Computed values

Formula; Symmetry; Case; Functional; Result
indium monosulfide; -; two-dimensional structure; GGA-PBEsol; ionisation energy 6.34 eV
Ga₂TeSe; No. 160; biaxial ε_∥ = -1.2%, (0001) plane; LDA; V/N 26.1 A^3/atom
SiSn; No. 8; biaxial ε_∥ = -1%, (010) plane; GGA-PBE; computed bandgap 0.00 eV
PbSnS₂; No. 8; biaxial ε_∥ = -1.5%, (010) plane; GGA-PBEsol; "E(ε) − E(0) 4.096 meV atom⁻¹; mean in-plane normal stress in the tension-positive convention -1.760 GPa"
Nb₃CP₂; No. 164; -; MACE-MPA-0 (machine-learned potential); "elastic stiffness c44 78.46 GPa; Poisson's ratio (Hill) 0.309; longitudinal wave velocity of the polycrystalline aggregate 6.150 km s⁻¹; speed of sound (shear waves, polycrystal) 3.233 km s⁻¹; θ_D from the mean sound velocity 440.2 K"
LiGa₂; No. 225; same cell size and shape as AuGa₂; GGA-PBE; "D(E) averaged from about 0.2 eV below to about 0.2 eV above E_F 0.438 states/eV per atom; Fermi velocity averaged over the Fermi surface 10.99 10⁵ m/s; direction-averaged ω_p 8.616 eV; (ρλ)_avg over directions 7.807 10⁻¹⁶ Ω m²"
LiAgO; F-43m; -; r²SCAN; structural energy difference relative to the R3m form 170.3 meV atom⁻¹
CdMgCl4; -; sheet, +1.6% biaxial strain in its plane; GGA-PBE; "mean nearest-neighbour distance 2.574 angstrom; thickness d from the bottommost to the topmost atom 2.793 angstrom; minimum distance from Cl to its nearest neighbors 2.548 angstrom; largest Cl–ligand distance in the first coordination shell 2.686 angstrom"